Calculated properties

Crystal & Symmetry & Theory & Remark & Formation energy per atom [eV atom⁻¹] & experimental value \\
\hline
RhSn₂ & No. 140 & HSE & doubtful: it includes the strain energy of another functional's geometry & -0.51 & - \\
Zr₃TiV₆Ir₂ & No. 160 & PET-MAD-S 1.6 (machine-learned potential) & - & -0.39 & - \\
In₃GaSb₂As₂ & No. 38 & PET-MAD-S 1.6 (machine-learned potential) & - & -0.21 & - \\
Li₂Mn₂TiSe₆ & No. 162 & MACE-MPA-0 (machine-learned potential) & - & -0.86 & - \\
β-quartz GeO₂ & - & GGA-PBEsol & - & -1.63 & GeO2 (phase not stated): formation enthalpy -551 kJ/mol (298 K) \\
Cd₃ZnSTe₃ & No. 38 & GGA-PBEsol & - & -0.38 & - \\
Y6In5Ga & Cmmm & HSE & doubtful: it includes the strain energy of another functional's geometry & -0.60 & - \\
V₃CrRu₄ & No. 229 & GGA-PBEsol & - & -0.13 & - \\